First-principles data

According to r2SCAN on HSE06 geometries, B on Si's site next to interstitial F in alpha-quartz SiO2 (space group P3221) (charge -1, spin 1/2, about C1 symmetry, nucleus: F with 1 Si at 1.64 Å, part of the defect, 2.36 Å from the atom with the most spin) (remark: in a test radical the isotropic part was over 25% off the all-electron value) has an isotropic ¹⁹F hyperfine coupling a of 3.33 MHz and an axial ¹⁹F hyperfine coupling b (A∥ = a + 2b) of 11.7 MHz.